Simulation summary

Crystal & Symmetry & Case & Method & Result \\
\hline
GaAlNAs & R3m, no. 160 & - & HSE06 & DOS within ~0.2 eV of EF 0.112 states/eV per atom \\
NbB2 & Pmmn & on the lattice of WB2 & PBEsol & DOS within ~0.2 eV of EF 0.602 states/eV per atom; direction-averaged Drude plasma frequency 4.648 eV; ρ0λ averaged over transport directions 9.190 10⁻¹⁶ Ω m² \\
ordered Ta0.5Nb0.5Mo3 & P4/mmm, no. 123 & (100) biaxial strain, ε = +2% & PBEsol & DOS within ~0.2 eV of EF 0.501 states/eV per atom; strain energy Es 15.31 meV atom⁻¹; mean in-plane stress σ∥ (positive = tensile) 7.604 GPa \\
Fe2C & I4/mcm, no. 140 & - & OFR2 & DOS within ~0.2 eV of EF 0.647 states/eV per atom; electron spin polarization in an energy window around EF -45.82 %; largest atomic spin magnetic moment 2.036 μ_B \\